{"formula": "B3N2P", "sg": "P3m1", "case": "(11-20) surface, 5.5 Å film", "xc": "DFT-r2SCAN", "remark": "doubtful: it includes the strain energy of another functional's geometry", "surface energy [J/m2]": -0.28}
{"formula": "(001)-oriented iron surface", "sg": "Fm-3m", "case": "film 6.8 angstroms in thickness", "xc": "EAM (force field)", "surface energy [J/m2]": 1.57, "observed": "Fe (Im-3m): mean surface energy = 2.1 J/m² (generally measured just below the melting point)"}
{"formula": "S4 Se2 Sn3", "sg": "P-1", "case": "2D slab, layer count 1", "xc": "HSE06@PBE", "ionization energy [eV]": 6.96}
{"formula": "(010)-oriented Hf1 O4 Sn1 surface", "sg": "P2_1/m", "case": "film 3.5 angstroms in thickness", "xc": "RPBE", "calculated band gap [eV]": 2.96}
{"formula": "B1 C1 Re4 Si2 Y2", "sg": "C2/m", "xc": "DFT-PBEsol", "density of states within about 0.4 eV of the Fermi level [states/eV per atom]": 0.470}
{"formula": "ordered Ba0.2Sr0.8", "sg": "R-3m", "case": "neutral strontium-site vacancy (next to 12 Sr), 35-atom supercell", "xc": "DFT-PBEsol", "mean outward shift of the defect site's first shell of neighbours [Å]": -0.018, "largest shift of a host atom [Å]": 0.043}
{"formula": "boron nitride", "sg": "I-4m2", "case": "neutral nitrogen-site vacancy, N-rich chemical potentials, 32 atoms per supercell, biaxial ε∥ = -2% in (001)", "xc": "DFT-PBE", "defect formation energy [eV]": 7.18}
{"formula": "SiGe", "sg": "Pmma", "case": "(100) surface, 15.8 Å film, hydrogen-capped", "xc": "HSE06@PBE", "calculated smallest direct gap [eV]": 1.543}